- HfSe₂S (P2₁/m), carriers: both: HSE06 with spin-orbit coupling where it matters, at 300 K conduction-band DOS effective mass from HSE06 1.00 m0, hole density-of-states effective mass (HSE06) 2.79 m0
- orthorhombic germanium selenide: HSE06 with spin-orbit coupling where it matters, at 300 K conduction-band DOS effective mass from HSE06 1.10 m0
- half-Heusler LiMgSb: HSE06 conduction-band DOS effective mass from HSE06 0.65 m0, electron complexity factor (HSE06) 3.2, HSE06 conduction-band effective mass in the light-mass direction 0.30 m0, m_e* (HSE06, heaviest direction) 0.30 m0, smallest HSE06 direct gap between the first and second conduction bands near the band edge 0.95 eV, assured N_v*K* for electrons (HSE06) 3.2
- GaGeSe (P-3m1): HSE06 with spin-orbit coupling where it matters, at 300 K conduction-band DOS effective mass from HSE06 0.11 m0
- TlInF₆ (thallium indium fluoride) (R-3): HSE06 conduction-band DOS effective mass from HSE06 0.53 m0, electron complexity factor (HSE06) 1, HSE06 conduction-band effective mass in the light-mass direction 0.48 m0, m_e* (HSE06, heaviest direction) 0.56 m0, assured N_v*K* for electrons (HSE06) 1, assured HSE06 electron DOS effective mass 0.53 m0
- NaLi₂In₃Se₃S₃ (P31m): HSE06 with spin-orbit coupling where it matters, at 300 K conduction-band DOS effective mass from HSE06 1.62 m0
- CaGa₂N₂ (calcium gallium nitride) (P6₃/mmc), carriers: electrons: HSE06 with spin-orbit coupling where it matters, at 300 K conduction-band DOS effective mass from HSE06 0.21 m0